hexagonal Na4MgInPb2 (space group P-6m2, hexagonal)
functional: PET-OMAD-S (machine-learned potential)
mean atomic volume: 29 Å³ per atom

trigonal InAlPAs (space group P3m1, trigonal)
functional: GFN1-xTB (tight binding)
mean atomic volume: 24 Å³ per atom